S on O's site in CaH2P2O7 (C2/c) (site 4e at 0 0.53 0.25) was studied in DFT-HSE06, where its double donor level (2+/+) above E_v equals 0.59 eV, its double donor level (2+/+) below E_c equals 7.11 eV, its donor level (+/0) above E_v equals 1.16 eV and its donor level (+/0) below E_c equals 6.54 eV. Hf vacancy in HfS3 (P21/m) was studied in r2SCAN+rVV10 with HSE06 band edges, where its double acceptor level (-/2-) above E_v equals 1.33 eV and its double acceptor level (-/2-) below E_c equals 0.64 eV. Hᵢ in spodumene (LiAlSi₂O₆) was studied in r2SCAN with HSE06 band edges, where its transition level (+/-) above E_v equals 4.89 eV and its transition level (+/-) below E_c equals 2.65 eV. Pm on Mg's site in Mg3N2 (Ia-3) was studied in DFT-HSE06 (remark: 4f levels left out), where its donor level (+/0) above E_v equals 2.72 eV and its donor level (+/0) below E_c equals 0.03 eV. Within PBE0, the Mg_{Sc}-Mg_{Sc} associate in C-type scandium oxide (remark: the host may rearrange around Mg_Sc–Mg_Sc(+1)) is found to have a donor level (+/0) above E_v of 1.06 eV. Within DD-RSH-CAM, Hᵢ in ordered GeSe₀.₅S₀.₅ (P2₁/m, monoclinic) is found to have a transition level (+/-) above E_v of 0.82 eV and a transition level (+/-) below E_c of 0.68 eV. Within r2SCAN with HSE06 band edges, V_{O} in Ca₅Ge₃O₁₁ (P-1, triclinic) (on the 2i (0.29, 0.99, 0.1) site) (remark: further charges may be stable) is found to have a transition level (2+/0) above E_v of 2.90 eV and a transition level (2+/0) below E_c of 2.30 eV. Within r2SCAN with HSE06 band edges, B_{Si} in B20 ruthenium monosilicide is found to have an acceptor level (0/-) above E_v of 0.01 eV and an acceptor level (0/-) below E_c of 0.73 eV. Within r2SCAN+rVV10 with HSE06 band edges, Al on Cd's site in CdAlAsSe (R3m) is found to have a donor level (+/0) above E_v of 1.99 eV and a donor level (+/0) below E_c of 0.02 eV. Within DD-RSH-CAM, Se vacancy in AgCuGa2Se4 (I-4) is found to have a transition level (2+/0) above E_v of 0.63 eV, a transition level (2+/0) below E_c of 1.18 eV, an acceptor level (0/-) above E_v of 1.61 eV and an acceptor level (0/-) below E_c of 0.21 eV. Ba_{K} in K₂AuP (Cmcm, orthorhombic) was studied in r2SCAN+rVV10 with HSE06 band edges, where its donor level (+/0) above E_v equals 1.46 eV and its donor level (+/0) below E_c equals 0.03 eV. Sm on Cd's site in Mg2CdS3 (Fdd2) was studied in DFT-HSE06 (remark: further charges may be stable; 4f levels left out), where its donor level (+/0) above E_v equals 3.50 eV and its donor level (+/0) below E_c equals 0.07 eV. Interstitial H in KBH4 (P42/nmc) was studied in DFT-HSE06, where its donor level (+/0) above E_v equals 4.30 eV, its donor level (+/0) below E_c equals 3.10 eV, its acceptor level (0/-) above E_v equals 4.34 eV and its acceptor level (0/-) below E_c equals 3.06 eV. Within DFT-HSE06, the Si_{Ga}-V_{As} associate in zinc-blende gallium arsenide (F-43m, cubic) (remark: Si_Ga–v_As can rearrange into a lower defect) is found to have a transition level (2+/0) above E_v of 0.53 eV and a transition level (2+/0) below E_c of 0.82 eV. V_{N} in BaSi₂O₂N₂ (Pbcn, orthorhombic) was studied in DFT-HSE06, where its acceptor level (0/-) above E_v equals 3.90 eV and its acceptor level (0/-) below E_c equals 0.54 eV. N_{S} in KDyS₂ (R-3m, rhombohedral) was studied in r2SCAN+rVV10 with HSE06 band edges (remark: 4f levels left out), where its acceptor level (0/-) above E_v equals 0.81 eV and its acceptor level (0/-) below E_c equals 2.41 eV. Interstitial O in LaTa3O9 (Pnma) was studied in DFT-HSE06, where its double donor level (2+/+) above E_v equals 0.09 eV, its double donor level (2+/+) below E_c equals 4.20 eV, its donor level (+/0) above E_v equals 1.01 eV, its donor level (+/0) below E_c equals 3.28 eV, its transition level (0/2-) above E_v equals 1.66 eV and its transition level (0/2-) below E_c equals 2.64 eV. Within r2SCAN with HSE06 band edges, Cl_{O} in T-yttrium tantalate (remark: further charges may be stable) is found to have a donor level (+/0) above E_v of 4.39 eV and a donor level (+/0) below E_c of 1.66 eV. Within DFT-HSE06, Ag_{Mg} in AgMgGaSe₃ (Cm, monoclinic) is found to have an acceptor level (0/-) above E_v of 0.13 eV and an acceptor level (0/-) below E_c of 1.17 eV. Within r2SCAN with HSE06 band edges, Li_{Mg} in alpha-magnesium sulfate (remark: further charges may be stable) is found to have an acceptor level (0/-) above E_v of 1.89 eV and an acceptor level (0/-) below E_c of 5.90 eV. F on O's site in As2SO6 (P21212) (site 4c at 0.09 0.24 0.87) was studied in DD-RSH-CAM (remark: further charges may be stable), where its donor level (+/0) above E_v equals 3.96 eV, its donor level (+/0) below E_c equals 3.49 eV, its acceptor level (0/-) above E_v equals 4.37 eV and its acceptor level (0/-) below E_c equals 3.08 eV. Within DFT-HSE06, Pb_{Nb} in Pb₂NbO₂(SeO₃)₂Cl (P2₁, monoclinic) (remark: further charges may be stable) is found to have an acceptor level (0/-) above E_v of 0.73 eV and an acceptor level (0/-) below E_c of 2.86 eV. Within r2SCAN+rVV10 with HSE06 band edges, F_{Se} in Mg₂CdSe₃ (Cc, monoclinic) (4a position with (x, y, z) = (0.37, 0.09, 0.12)) (remark: further charges may be stable) is found to have a transition level (+/-) above E_v of 2.09 eV and a transition level (+/-) below E_c of 0.80 eV. Cr_{Ge} in BaGeF₆ (barium hexafluorogermanate) (R-3m, rhombohedral) was studied in DFT-HSE06, where its donor level (+/0) above E_v equals 1.35 eV, its donor level (+/0) below E_c equals 7.21 eV, its acceptor level (0/-) above E_v equals 3.72 eV, its acceptor level (0/-) below E_c equals 4.84 eV, its transition level (-/3-) above E_v equals 7.87 eV and its transition level (-/3-) below E_c equals 0.69 eV.